DFT results

crystal; symmetry; method; result
CaLa2ScTe4; P2/m, monoclinic; r2SCAN+rVV10; "mean Bader charge (Ca) 1.40 e; mean Bader charge (La) 1.48 e; mean Bader charge (Sc) 1.56 e; mean Bader charge (Te) -1.48 e"
C15H15N3O3S; P-1, triclinic; r2SCAN+rVV10; "mean Bader charge (C) 0.22 e; mean Bader charge (H) 0.17 e; mean Bader charge (O) -1.30 e; mean Bader charge (N) -1.41 e; mean Bader charge (S) 2.36 e"
PbAl3(BO3)4; R32; r2SCAN; "mean Bader charge (Pb) 1.76 e; mean Bader charge (Al) 2.61 e; mean Bader charge (B) 2.43 e; mean Bader charge (O) -1.61 e"
As3Sc10Se3; P-62m, hexagonal; r2SCAN; "mean Bader charge (Sc) 1.19 e; mean Bader charge (As) -2.18 e; mean Bader charge (Se) -1.78 e"
AuBiSb; C2, monoclinic; r2SCAN+rVV10; "mean Bader charge (Au) -0.50 e; mean Bader charge (Bi) 0.30 e; mean Bader charge (Sb) 0.21 e"
Ga3Pr5; I4/mcm, tetragonal; r2SCAN; "mean Bader charge (Pr) 1.02 e; mean Bader charge (Ga) -1.70 e"
K4Ru2OCl10; I4/mmm; r2SCAN+rVV10; "mean Bader charge (K) 0.87 e; mean Bader charge (Ru) 1.48 e; mean Bader charge (O) -0.75 e; mean Bader charge (Cl) -0.57 e"
CeMg2N4Ti; Pmn21, orthorhombic; r2SCAN; "mean Bader charge (Ce) 2.01 e; mean Bader charge (Mg) 1.70 e; mean Bader charge (Ti) 2.01 e; mean Bader charge (N) -1.85 e"
In2Pt2RhSnY3; Amm2, orthorhombic; r2SCAN; "mean Bader charge (Y) 1.73 e; mean Bader charge (Rh) -1.27 e; mean Bader charge (Pt) -1.88 e; mean Bader charge (In) -0.03 e; mean Bader charge (Sn) -0.10 e"
Ca3O7Ti2; Cmcm, orthorhombic; r2SCAN; "mean Bader charge (Ca) 1.60 e; mean Bader charge (Ti) 2.33 e; mean Bader charge (O) -1.35 e"
Ir2MnTi; Fm-3m, cubic; r2SCAN; "mean Bader charge (Ti) 1.62 e; mean Bader charge (Mn) 0.90 e; mean Bader charge (Ir) -1.26 e"
GaMgRh4Zn2; P4/mmm, tetragonal; r2SCAN; "mean Bader charge (Mg) 1.60 e; mean Bader charge (Rh) -0.76 e; mean Bader charge (Zn) 0.40 e; mean Bader charge (Ga) 0.62 e"
Sc5Zr4; I4/mmm, tetragonal; r2SCAN; "mean Bader charge (Sc) 0.85 e; mean Bader charge (Zr) -0.99 e"
Br6Na2Th; Pnnm, orthorhombic; r2SCAN+rVV10; "mean Bader charge (Na) 0.88 e; mean Bader charge (Th) 2.47 e; mean Bader charge (Br) -0.70 e"
Ag3Ba2In5; Ibam, orthorhombic; r2SCAN; "mean Bader charge (Ba) 1.27 e; mean Bader charge (Ag) -0.63 e; mean Bader charge (In) -0.13 e"
PbCeAg2Br8; P-1; r2SCAN+rVV10; "mean Bader charge (Ag) 0.51 e; mean Bader charge (Pb) 1.21 e; mean Bader charge (Ce) 2.03 e; mean Bader charge (Br) -0.53 e"